* a-HfO₂ with each replaced O exchanged for 2 F, 10.0 per nm², starting from the bare surface, recoil ejection of HfF from the surface, kick along the outward normal to the group HfF as a whole with ligands that it shared with its neighbours, which has 3 Hf-O, 2 Hf-F and 1 F-Hf bonds to the surface and whose Hf lies 3.39 Å below the highest atom, 1.19 nm² cell at 0 K, one trajectory after a recoil of 18.36 eV, the departing fragment being the kicked atoms with any ligands that hung on them, less any that have broken away: r2SCAN molecular dynamics (remark: may be off, as the trajectory didn't conserve energy well; a learned potential made the glass) kinetic energy of the departing fragment along the surface normal at t = 330.32 fs 2.12 eV, kinetic energy of the departing fragment along the surface normal at t = 363.22 fs 2.52 eV
* pristine W(110) after an uptake of 21.2 H atoms nm⁻², recoil ejection of W from the surface, kick along the outward normal to the W atom, which has 10 W-W and 4 W-H bonds to the surface and lies 1.21 Å below the highest atom, 0.85 nm² cell at 0 K, one trajectory after a recoil of 10.82 eV, the departing fragment being the kicked atoms with any ligands that hung on them, less any that have broken away: r2SCAN molecular dynamics kinetic energy of the departing fragment along the surface normal at t = 16.19 fs 9.33 eV, kinetic energy of the departing fragment along the surface normal at t = 33.79 fs 7.60 eV, kinetic energy of the departing fragment along the surface normal at t = 51.39 fs 6.06 eV, kinetic energy of the departing fragment along the surface normal at t = 73.39 fs 4.37 eV, kinetic energy of the departing fragment along the surface normal at t = 99.79 fs 2.58 eV, kinetic energy of the departing fragment along the surface normal at t = 137.19 fs 0.90 eV
* initially bare amorphous InGaZnO4, then modified (added HCl: 7.7 per nm²), recoil ejection of ZnCl from the surface, kick along the outward normal to the group ZnCl as a whole with ligands that it shared with its neighbours, which has 1 Zn-O, 2 Zn-Cl and 1 Cl-Zn bonds to the surface and whose Zn lies 0.91 Å below the highest atom, 1.16 nm² cell at 0 K, one trajectory after a recoil of 5.208 eV, the departing fragment being the kicked atoms with any ligands that hung on them, less any that have broken away: r2SCAN molecular dynamics (remark: may be off, as the trajectory didn't conserve energy well; a learned potential made the glass) kinetic energy of the departing fragment along the surface normal at t = 17.8 fs 4.25 eV, kinetic energy of the departing fragment along the surface normal at t = 35.8 fs 3.03 eV, kinetic energy of the departing fragment along the surface normal at t = 59.8 fs 1.85 eV, kinetic energy of the departing fragment along the surface normal at t = 89.8 fs 1.00 eV, kinetic energy of the departing fragment along the surface normal at t = 130.3 fs 0.77 eV, kinetic energy of the departing fragment along the surface normal at t = 173.8 fs 0.56 eV